Calculated properties

Formula; Symmetry; Case; Functional; Electron affinity [eV]
ordered Sn₀.₅Ge₀.₅Te(010) surface; Cm, no. 8; 6.4 Å film; PBE; 4.18